Q: What does MACE-MPA-0 (machine-learned potential) give for ordered Sc0.5In0.5N (R-3m) (-3% uniaxial strain along [0001])?
A: The softest optical mode frequency at q = 0 (negative if unstable) is 106.6 1/cm.

Q: What does Stillinger-Weber (force field) give for Zn5HgSe2Te4 (P3m1)?
A: The softest optical mode frequency at q = 0 (negative if unstable) is 27.48 1/cm.

Task: estimate the optB88-vdW result for hexagonal close-packed elemental lithium (+2.4% biaxial strain in the (11-20) plane).
Answer: softest optical mode frequency at q = 0 (negative if unstable) 124.7 1/cm

Q: What does PET-OMat-S (machine-learned potential) give for CoPtPd2Si4 (Pm)?
A: The softest optical mode frequency at q = 0 (negative if unstable) is 78.60 1/cm.

Q: What does MACE-MPA-0 (machine-learned potential) give for ordered Ga0.4Al0.6P0.8As0.2 (Imm2)?
A: The softest optical mode frequency at q = 0 (negative if unstable) is 79.78 1/cm.

Q: What does optB88-vdW give for Al2InBP4 (P3m1)?
A: The softest optical mode frequency at q = 0 (negative if unstable) is 59.31 1/cm.

Task: estimate the PET-MAD-S 1.6 (machine-learned potential) result for HfSnO4 (Cmmm).
Answer: softest optical mode frequency at q = 0 (negative if unstable) 119.6 1/cm

Q: What does SevenNet-l3i5 (machine-learned potential) give for AlInZn2O5 (P63/mmc)?
A: The softest optical mode frequency at q = 0 (negative if unstable) is 38.42 1/cm.

Task: estimate the PBE+D3(BJ) result for Al2NP (R3m) (-0.5% uniaxial strain along [11-20]).
Answer: softest optical mode frequency at q = 0 (negative if unstable) 149.2 1/cm

Q: What does GGA-PBEsol give for Nb2O5 (Pbam) (+0.5% uniaxial strain along [010])?
A: The softest optical mode frequency at q = 0 (negative if unstable) is 50.51 1/cm, the mean high-frequency relative permittivity is 4.428 and the static refractive index n(0) averaged over directions is 2.104.
When unstrained Nb2O5 (B, C2/c) is measured, the refractive index is 2.64 (at 632.8 nm).

Task: estimate the GGA-PBEsol result for β-molybdenum digermanide (-0.5% biaxial strain in the (001) plane).
Answer: softest optical mode frequency at q = 0 (negative if unstable) 195.8 1/cm

Q: What does SCC-DFTB (tight binding) give for dhcp metallic silver (+1.5% uniaxial strain along [1-100], other dimensions held)?
A: The softest optical mode frequency at q = 0 (negative if unstable) is 31.74 1/cm.